We ran PBEsol on r²SCAN+rVV10 geometries on perovskite SrHfO3 with 2 Sn for Hf in 8 formula units (one quasi-random cell, stress-free, space group P21/m, pseudocubic axes a ≤ b ≤ c) (remark: this method missed its lab check) and found that its ε∞ along a is 4.36, its clamped-ion permittivity along the b axis is 4.40 and its optical-frequency dielectric constant for E ∥ c is 4.40.